Computed values

When the etch step (*O)2Si(CH3)2 + HF(g) + HF(g) → (*O)SiF(CH3)2 + *OH + HF(g) (HF breaking the Si-O back bond, with a second HF as the proton's relay) on amorphous SiO2 with 4.1 Si-CH3 per nm² (at the Si that starts bonded to O at 1.64, O at 1.65, C at 1.84 and C at 1.85 Å, whose 1.65 Å bond breaks, 1.45 nm² cell) is calculated with r2SCAN+rVV10 (remark: may include the release of crowding strain; one patch of a glass that a learned potential made; one site of one small amorphous model), the newly formed Si–F bond distance in the product state is 1.62 Å and the newly formed O–H bond distance in the product state is 0.97 Å.
We ran r2SCAN+rVV10 on the etch step (*N)2(*NH)SiF + HF(g) + H2O(g) → (*N)(*NH)SiF2 + *NH + H2O(g) (HF breaking the Si-N back bond (to *N), with H2O as the proton's relay) on amorphous Si3N4 with NH2 and NH surface densities of 4.3 and 4.3 nm⁻² (Si site with initial bond lengths Si-F 1.61 Å and Si-N 1.70, 1.78, 1.82 Å, breaking the 1.78 Å bond, 1.16 nm² cell) (remark: its edge-sharing tetrahedra may be unusually reactive; one patch of a glass that a learned potential made; one site of one small amorphous model; the surface is metastable, as it has a lower form) and found that its newly formed Si–F bond distance in the product state is 1.66 Å and its newly formed N–H bond distance in the product state is 1.02 Å.
We ran r2SCAN+rVV10 on the etch step (*Si)2(*SiH)Si(NH2) + HF(g) + H2O(g) → (*Si)2(*SiH)SiF + H2O(g) + NH3(g) (HF replacing NH2, with H2O as the proton's relay) on Si(100)-(2×1), with one NH2 and one H on each dimer, and every NH2 on the same side of the row (1.18 nm² cell) and found that its newly formed Si–F bond distance in the product state is 1.63 Å.
When the etch step (*Ge)2(*GeH)SiF + HF(g) → (*Ge)(*GeH)SiF2 + *GeH (HF breaking the Si-Ge back bond) on hydrogen-passivated Si0.5Ge0.5(100)-2×1 surface with a single H bonded to every dimer atom (Si site with initial bond lengths Si-F 1.61 Å and Si-Ge 2.38, 2.39, 2.45 Å, breaking the 2.39 Å bond, 1.22 nm² cell) is calculated with r2SCAN+rVV10 (remark: one random arrangement of the alloy), the newly formed Si–F bond distance in the product state is 1.60 Å and the newly formed Ge–H bond distance in the product state is 1.54 Å.